Simulation summary

tetragonal Rh5CuIn4 (space group P4/mmm); DFT-r2SCAN; V/N: 15.7 Å³/atom